- Pr<sub>2</sub>NiO<sub>4</sub> (space group I4/mmm): r2SCAN Neel temperature without 4f moments 270 K, mean field temperature without 4f moments 607 K, Curie Weiss temperature without 4f moments -547 K, magnon bandwidth 181 meV, fastest magnon speed 75 km/s, slowest magnon speed 1.5 km/s
- ZnCoGeO<sub>4</sub> (space group Cmcm): r2SCAN+U quadrupole coupling size (Co) 94.1 MHz, highest NQR line (Co) 19.8 MHz, field gradient Vzz (Ge) 4.19 ×10²¹ V/m², field gradient's asymmetry (Ge) 0.03, quadrupole coupling size (Ge) 19.9 MHz, highest NQR line (Ge) 3.31 MHz
- HfTiIr<sub>2</sub>Sb<sub>2</sub> (space group Pm): r2SCAN shifted to the HSE06 gap computed onset above band gap 0.62 eV, onset of direct absorption at 10 per μm 2.63 eV, direct absorption at 589 nm 0.034 per μm, efficiency of an ideal solar cell 0.5 μm thick by direct absorption 11.7 %
- Cs2LiCo(CN)6 (space group Fm-3m): r2SCAN shifted to the HSE06 gap refractive index at long wavelengths 1.65, electronic permittivity 2.72, refractive index at 589 nm 1.67, Abbe number 52, onset of direct absorption at 1 per μm 6.94 eV, computed onset above band gap 0.17 eV
- PrCrTeO6 (space group P-31c): r2SCAN+U bulk modulus 152 GPa
- Mn<sub>6</sub>GeSi (space group P4/mmm): r2SCAN interband ε2 (3 eV) 14, interband ε2 (5 eV) 9.5
- Sr6Ge5N2 (space group Pmmn): HSE06 computed band gap 0.0 eV
- La<sub>2</sub>MgMnSe<sub>5</sub> (space group Cmc2<sub>1</sub>): r2SCAN shifted to the HSE06 gap refractive index at 589 nm (along a) 3.02, refractive index at 589 nm (along b) 3.02, refractive index at 589 nm (along c) 3.00
- Ag3ThBr2Cl6 (space group C2/m): r2SCAN+rVV10 interband ε2 (3 eV) 0.42, interband ε2 (5 eV) 1.8
- CdMn<sub>3</sub>Br<sub>8</sub> (space group R-3m): r2SCAN+U+rVV10 mean spins with what they induce (Mn) 5 μB
- SrCo<sub>4</sub>Ge<sub>6</sub> (space group I-42m): r2SCAN states at the Fermi level 0.37 per eV per atom
- Ca<sub>4</sub>MgZnGa<sub>2</sub> (space group R-3m): r2SCAN electrons per atom (filled shells, Zn 3d) 10, band centre from the Fermi level (filled shells, Zn 3d) -7.31 eV, electrons per atom (filled shells, Ga 4s) 1.6, band centre from the Fermi level (filled shells, Ga 4s) -5.72 eV, electrons per atom (filled shells, Ga 4p) 3.6, band centre from the Fermi level (filled shells, Ga 4p) -1.19 eV
- Tm5Ru2O12 (space group C2/m): r2SCAN volume 12 Å³ per atom
- HfCoAl<sub>3</sub> (space group Pnma): r2SCAN interband ε2 (0.5 eV) 68, interband ε2 (0.75 eV) 38, interband ε2 (1 eV) 26, interband ε2 (1.25 eV) 17, interband ε2 (1.5 eV) 18, interband ε2 (2 eV) 17
- Tb<sub>2</sub>OS<sub>2</sub> (space group P2<sub>1</sub>/c): r2SCAN mean Bader charge (Tb) 2.04 e, mean Bader charge (O) -1.40 e, mean Bader charge (S) -1.34 e
- TlZnRuCl<sub>6</sub> (space group P312): r2SCAN+rVV10 shifted to the HSE06 gap refractive index at 589 nm (across c) 2.31, refractive index at 589 nm (along c) 2.15
- Pd<sub>4</sub>Ag<sub>3</sub>Zn (space group I4/mmm): r2SCAN elastic constant (C11) 221 GPa, elastic constant (C12) 67.7 GPa, elastic constant (C13) 134 GPa, elastic constant (C33) 154 GPa, elastic constant (C44) 76.8 GPa, elastic constant (C66) 13.3 GPa
- Y<sub>3</sub>Zr<sub>2</sub>Zn<sub>3</sub> (space group Immm): r2SCAN absorption of a small sphere in water (400 to 700 nm) 15 μm²/μm³, absorption of a small sphere in water (700 to 1350 nm) 6.2 μm²/μm³
- La<sub>8</sub>Ir<sub>3</sub>Te<sub>4</sub>S (space group R-3m): r2SCAN+rVV10 resistivity times mean free path along worst axis 34.9 ×10⁻¹⁶ Ω m²
- MnPdAu2 (space group I-4m2): r2SCAN nearest neighbours (Mn–Au) 2.84 Å, nearest neighbours (Pd–Au) 2.84 Å
- Sr<sub>2</sub>Pd<sub>3</sub>Au (space group R-3m): r2SCAN resistivity times mean free path along worst axis 22.5 ×10⁻¹⁶ Ω m²
- LaPdAl<sub>2</sub> (space group Cmcm): r2SCAN reflectance (450 nm) 52 %, reflectance (550 nm) 58 %, reflectance (633 nm) 58 %, reflectance (650 nm) 58 %
- C<sub>3</sub>H<sub>6</sub>N<sub>4</sub>O<sub>3</sub> (space group C2/c): r2SCAN+rVV10 energy above hull 5 meV/atom, cohesive energy 4.70 eV/atom, density 1.87 g/cm³
- LaH<sub>2</sub>I<sub>3</sub> (space group C2/m): r2SCAN+rVV10 formation energy -1.1 eV per atom